DFT results

W at the coincidence-site interface formed by Ru(0001) and low (α) quartz SiO$_{2}$(0001) with O termination, solute coverage 1 atom per 0.82 nm², 13:4 coincidence cell, 13.9° rotation, SiO$_{2}$ strained -0.9% and -0.9% by r²SCAN (remark: this method missed its lab check; an idealized interface, with no sites tried inside the SiO2; the fracture surfaces are metastable; the bare oxygen-rich face may have a lower form) => Rice-Wang embrittlement energy per solute atom, signed negative for embrittlers and positive for cohesion enhancers, solute ending up on the Ru fracture surface 0.88 eV, change in ideal work of separation per area, solute remaining on the Ru surface 0.17 J m-2
Te at the fcc Cu Σ9 (221)[1$\bar{1}$0] symmetric tilt GB, 1 solute atom per 0.77 nm² by r²SCAN (remark: only its sign was checked against measurements) => ΔW$_{sep}$ per solute atom (Rice-Wang), solute at the most stable site of either fracture surface, negative for embrittlement -2.65 eV, change in work of separation per unit area (solute at its most stable site on either fracture surface) -0.55 J m-2
S occupying Al sites at the coincidence-lattice interface of Al$_{3}$Sc(111) against N-terminated TaN(0001) (WC structure), solute coverage 1 atom per 0.87 nm², 1:4 coincidence cell, 0° rotation, TaN strained -1.6% and -1.6% by r²SCAN (remark: this method missed its lab check; an idealized interface, with no sites tried inside the TaN; the fracture surfaces are metastable; the conductor would break within itself first) => Δ(2γ_int) per solute atom in the Rice-Wang model, solute on the TaN fracture surface (negative = embrittling) 0.15 eV, change in work of separation per unit area, solute on the TaN fracture surface 0.03 J m-2
ruthenium at the coincidence interface joining Cu(111) to bcc Ta(110), solute coverage 1 atom per 0.78 nm², 14:10 coincidence cell, 10.2° rotation, Ta strained 3.1% and -2.7% by GGA-PBEsol (remark: the same calculation in r2SCAN missed its lab check; an idealized interface, with no sites tried inside the Ta; the conductor would break within itself first) => Rice-Wang embrittlement energy per solute atom, signed negative for embrittlers and positive for cohesion enhancers, solute ending up on the Cu fracture surface 1.31 eV
Mg segregant at the Ti-terminated Rh(111)/TiN(111) coincidence interface, solute coverage 1 atom per 1.00 nm², 16:13 coincidence cell, 13.9° rotation, TiN strained -0.4% and -0.4% by GGA-PBEsol (remark: the same calculation in r2SCAN missed its lab check; an idealized interface, with no sites tried inside the TiN; the conductor would break within itself first) => Rice-Wang embrittlement energy per solute atom, signed negative for embrittlers and positive for cohesion enhancers, solute ending up on the Rh fracture surface -0.74 eV
interstitial carbon at the coincidence boundary between RhAl(110) and the O-terminated (0001) surface of α-quartz SiO$_{2}$, solute coverage 1 atom per 1.25 nm², 10:6 coincidence cell, 0° rotation, SiO$_{2}$ strained 0.9% and -1.1% by r²SCAN (remark: this method missed its lab check; an idealized interface, with no sites tried inside the SiO2; the partner has distorted; the conductor would break within itself first; the fracture surfaces are metastable; the bare oxygen-rich face may have a lower form) => Δ(2γ_int) per solute atom in the Rice-Wang model, solute on the RhAl fracture surface (negative = embrittling) 0.28 eV, change in work of separation per unit area, solute on the RhAl fracture surface 0.04 J m-2
O at the (11$\bar{2}$4)[1$\bar{1}$00] symmetric tilt grain boundary of hcp Ru, 1 solute atom per 0.65 nm² by RPBE (remark: only its sign in r2SCAN was checked against measurements) => ΔW$_{sep}$ per solute atom (Rice-Wang), solute at the most stable site of either fracture surface, negative for embrittlement -2.33 eV
Sn at the Σ9 (221)[1-10] symmetric tilt grain boundary in bcc Mo, one solute atom per 0.89 nm² by GGA-PBEsol (remark: only its sign in r2SCAN was checked against measurements) => ΔW$_{sep}$ per solute atom (Rice-Wang), solute at the most stable site of either fracture surface, negative for embrittlement -1.71 eV
Ir (fcc) sigma-3 (112)[1$\bar{1}$0] symmetric tilt grain boundary containing Cl, 1 solute atom per 0.72 nm² by GGA-PBEsol (remark: only its sign in r2SCAN was checked against measurements) => Rice-Wang ΔW$_{sep}$ per solute, no solute migration to a better surface site after cleavage (< 0 embrittling) -3.24 eV
Ta at the Mo/SiO$_{2}$ coincidence phase boundary, (110) plane of Mo against the O-terminated (0001) plane of α-quartz SiO$_{2}$, solute coverage 1 atom per 1.19 nm², 17:6 coincidence cell, 4.7° rotation, SiO$_{2}$ strained -0.9% and -4.3% by GGA-PBEsol (remark: the same calculation in r2SCAN missed its lab check; an idealized interface, with no sites tried inside the SiO2; the partner has distorted; the conductor would break within itself first; the fracture surfaces are metastable; the bare oxygen-rich face may have a lower form) => Rice-Wang embrittlement energy per solute atom, signed negative for embrittlers and positive for cohesion enhancers, solute ending up on the Mo fracture surface 0.48 eV
N at the coincidence interface of W(001) with TiN(001), one solute atom per 0.80 nm², matched at 8:9 surface cells, rotated by 45°, TiN strained by -0.2% and -0.2% by GGA-PBEsol (remark: the same calculation in r2SCAN missed its lab check; an idealized interface, with no sites tried inside the TiN) => Δ(2γ_int) per solute atom in the Rice-Wang model, solute on the TiN fracture surface (negative = embrittling) 3.07 eV
Ru on a Ni site at the Σ9 (221)[1$\bar{1}$0] symmetric tilt grain boundary of CsCl-structured NiAl, 1 solute atom per 0.74 nm² by r²SCAN (remark: not checked against measurements; the cut leaves faces that lie above the crystal's plain ones) => Rice-Wang ΔW$_{sep}$ per solute, no solute migration to a better surface site after cleavage (< 0 embrittling) 0.45 eV, solute-induced change in work of separation, without solute migration to a more stable surface site 0.10 J m-2, solute segregation energy to the free surface of NiAl, substitutional bulk reference, no migration to another surface site after cleavage (negative favours segregation) 0.52 eV
Sc-site Cl at the [001] symmetric tilt Σ5 (210) boundary in the L1₂ intermetallic Al$_{3}$Sc, 1 solute atom per 1.12 nm² by GGA-PBEsol (remark: not checked against measurements) => ΔW$_{sep}$ per solute atom (Rice-Wang), solute at the most stable site of either fracture surface, negative for embrittlement -2.70 eV
interstitial H at the coincidence interface of Al-terminated θ-CuAl2(001) with TiN(001), one solute atom per 0.72 nm², matched at 1:4 surface cells, rotated by 0°, TiN strained by 0.3% and 0.3% by r²SCAN (remark: this method missed its lab check; an idealized interface, with no sites tried inside the TiN) => Δ(2γ_int) per solute atom in the Rice-Wang model, solute on the CuAl$_{2}$ fracture surface (negative = embrittling) 0.07 eV, change in work of separation per unit area, solute on the CuAl$_{2}$ fracture surface 0.02 J m-2
TiSi$_{2}$ (Strukturbericht C54), (011) twin boundary, Mg on Si site, one solute per 1.13 nm² of boundary, lattice parameters ordered a < b < c by r²SCAN (remark: not checked against measurements; the fracture surfaces are metastable) => ΔW$_{sep}$ per solute atom (Rice-Wang), solute at the most stable site of either fracture surface, negative for embrittlement -1.49 eV, change in work of separation per unit area (solute at its most stable site on either fracture surface) -0.21 J m-2, energy to transfer the solute from a substitutional site in bulk TiSi$_{2}$ to its most stable site on either fracture surface -1.46 eV
substitutional P on the Al site at the Σ3 (112)[1$\bar{1}$0] symmetric tilt grain boundary of CsCl-type RuAl, 1 solute atom per 0.87 nm² by GGA-PBEsol (remark: not checked against measurements) => ΔW$_{sep}$ per solute atom (Rice-Wang), solute at the most stable site of either fracture surface, negative for embrittlement -0.79 eV
Hf segregated to the coincidence interface between Cu(111) and Ru(0001), solute coverage 1 atom per 0.72 nm², 13:12 coincidence cell, 16.1° rotation, Ru strained -2.7% and -2.7% by r²SCAN (remark: this method missed its lab check; an idealized interface, with no sites tried inside the Ru; the conductor would break within itself first) => Rice-Wang embrittlement energy per solute atom, signed negative for embrittlers and positive for cohesion enhancers, solute ending up on the Cu fracture surface 0.74 eV, change in ideal work of separation per area, solute remaining on the Cu surface 0.16 J m-2
F at the coincidence interface of Ir(111) with Ta-terminated WC-type TaN(0001), one solute atom per 1.02 nm², matched at 16:13 surface cells, rotated by 13.9°, TaN strained by 2.7% and 2.7% by GGA-PBEsol (remark: the same calculation in r2SCAN missed its lab check; an idealized interface, with no sites tried inside the TaN; the conductor would break within itself first) => Rice-Wang embrittlement energy per solute atom, signed negative for embrittlers and positive for cohesion enhancers, solute ending up on the Ir fracture surface -0.38 eV
interstitial F at the NiAl(110)/Ta-terminated WC-type TaN(0001) interface, solute coverage 1 atom per 1.51 nm², 13:20 coincidence cell, 16.1° rotation, TaN strained 1.5% and -0.6% by GGA-PBEsol (remark: the same calculation in r2SCAN missed its lab check; an idealized interface, with no sites tried inside the TaN; the conductor would break within itself first) => Δ(2γ_int) per solute atom in the Rice-Wang model, solute on the NiAl fracture surface (negative = embrittling) -2.37 eV
S substituting for Ti at the coincidence interface of C54 TiSi2(001) with Ru(0001), one solute atom per 0.79 nm², matched at 1:3 surface cells, rotated by 29.9°, Ru strained by 2% and 1.4%, with a the shortest axis and c the longest by RPBE (remark: the same calculation in r2SCAN missed its lab check; an idealized interface, with no sites tried inside the Ru; the conductor would break within itself first) => Δ(2γ_int) per solute atom in the Rice-Wang model, solute on the TiSi$_{2}$ fracture surface (negative = embrittling) -3.68 eV
silicon substituted for scandium at the coincidence-site-lattice (CSL) interface of Al$_{3}$Sc(111) and Ti(0001), solute coverage 1 atom per 0.87 nm², 1:4 coincidence cell, 0° rotation, Ti strained -1.6% and -1.6% by r²SCAN (remark: this method missed its lab check; an idealized interface, with no sites tried inside the Ti; the conductor would break within itself first) => Δ(2γ_int) per solute atom in the Rice-Wang model, solute on the Al$_{3}$Sc fracture surface (negative = embrittling) 1.03 eV, change in work of separation per unit area, solute on the Al$_{3}$Sc fracture surface 0.19 J m-2
Ti occupying an interfacial Si site in the coincidence-matched Si-terminated CoSi$_{2}$(111)/β-Si$_{3}$N$_{4}$(0001) heterostructure, solute coverage 1 atom per 0.49 nm², 4:1 coincidence cell, 0° rotation, Si$_{3}$N$_{4}$ strained -1.2% and -1.2% by r²SCAN (remark: this method missed its lab check; an idealized interface, with no sites tried inside the Si3N4; the fracture surfaces are metastable) => Δ(2γ_int) per solute atom in the Rice-Wang model, solute on the CoSi$_{2}$ fracture surface (negative = embrittling) 0.01 eV, change in work of separation per unit area, solute on the CoSi$_{2}$ fracture surface 0.00 J m-2
N at the Σ5 symmetric tilt grain boundary on the (310) plane with [001] tilt axis in fcc Rh, 1 solute atom per 0.91 nm² by r²SCAN (remark: only its sign was checked against measurements) => Rice-Wang ΔW$_{sep}$ per solute, no solute migration to a better surface site after cleavage (< 0 embrittling) -1.05 eV, solute-induced change in work of separation, without solute migration to a more stable surface site -0.18 J m-2
Co at the coincidence interface of Cu(001) with TiN(001), one solute atom per 0.83 nm², matched at 13:9 surface cells, rotated by 33.7°, TiN strained by 1.5% and 1.5% by RPBE (remark: the same calculation in r2SCAN missed its lab check; an idealized interface, with no sites tried inside the TiN) => Rice-Wang embrittlement energy per solute atom, signed negative for embrittlers and positive for cohesion enhancers, solute ending up on the Cu fracture surface 0.73 eV